{"formula": "α-PbO2-type SnO₂", "case": "(001)-plane biaxial strain: +0.8%", "xc": "DFT-LDA", "strain energy per atom [meV atom⁻¹]": 1.481, "mean in-plane stress σ∥ (positive = tensile) [GPa]": 2.566}
{"formula": "tetragonal Al2 B1 La1 Os2", "sg": "P4/mmm, No. 123", "xc": "RPA@r2SCAN", "heat of formation [eV per atom]": -0.5}
{"formula": "NiCu2Al", "sg": "F-43m", "case": "on the lattice of PtCu2Al", "xc": "r2SCAN meta-GGA", "calculated Eg [eV]": 0.0}
{"formula": "tetragonal Ag1 Cd1 Cu1 Ge1 Te4", "sg": "I4̄, No. 82", "xc": "PET-OMAD-S (machine-learned potential)", "heat of formation [eV per atom]": -0.1}
{"formula": "hexagonal Au1 Ba4 Cu3", "sg": "P6̄m2, No. 187", "xc": "DFT (PBEsol)", "heat of formation [eV per atom]": -0.2}
{"formula": "hexagonal Al1 Sb1", "sg": "P6₃/mmc, No. 194", "xc": "TM", "heat of formation [eV per atom]": 0.0, "experimental value": "Al1 Sb1 (F-43m): formation enthalpy -50.2 kJ/mol"}
{"formula": "rhombohedral B1 Ti2", "sg": "R3̄m, No. 166", "xc": "PBEsol+SOC", "calculated Eg [eV]": 0.0}
{"formula": "cubic Ba2 Ga1 Nb1 O6", "sg": "Fm3̄m, No. 225", "case": "(111)-plane biaxial strain: -3%", "xc": "HSE06 hybrid DFT", "calculated smallest direct gap [eV]": 4.802}
{"formula": "monoclinic Al2 As4 Ba2 Sr1", "sg": "C2/m, No. 12", "xc": "PET-OMAD-S (machine-learned potential)", "arithmetic mean of the Voigt and Reuss shear moduli [GPa]": 23.09, "Hill-averaged Young's modulus [GPa]": 57.95, "Poisson's ratio (Voigt–Reuss–Hill average)": 0.255, "polycrystalline longitudinal sound velocity [km s⁻¹]": 3.815, "transverse elastic wave velocity in the polycrystal [km s⁻¹]": 2.188, "Debye temperature from elastic constants [K]": 240.1}
{"formula": "rhombohedral Mo2 V1 Zr2", "sg": "R3̄m, No. 166", "xc": "HSE06 hybrid DFT", "heat of formation [eV per atom]": 0.2}
{"formula": "In2Al2N3Sb", "sg": "C2", "xc": "DFT (PBEsol)", "lowest Γ-point phonon frequency excluding acoustic modes (imaginary reported as negative) [cm^-1]": 85.50}
{"formula": "cubic In1 Mg1 Rh1 Zr1", "sg": "F4̄3m, No. 216", "xc": "r2SCAN-L", "volume [Å³/atom]": 19}
{"formula": "Rh3Ag", "sg": "Cmmm", "case": "on the lattice of Pd3Ag", "xc": "HSE06 hybrid DFT", "calculated Eg [eV]": 0.0}
{"formula": "orthorhombic B2 Cr1 V1", "sg": "Amm2, No. 38", "case": "5 GPa", "xc": "r2SCAN meta-GGA", "longest center-to-vertex distance in the V coordination polyhedron [Å]": 2.261, "relative volume variation [%]": -1.593}
{"formula": "BaOsRuO6", "sg": "P312", "xc": "TASK", "N(E) within ~0.2 eV of EF [states/eV per atom]": 0.498, "largest local magnetic moment (spin contribution) [Bohr magnetons]": 0.022}
{"formula": "orthorhombic Al4 As4 In1 Sb1", "sg": "Imm2, No. 44", "xc": "r2SCAN+D3(BJ)-ATM", "⟨ε∞⟩": 9.336, "zero-frequency electronic refractive index (directional average)": 3.055}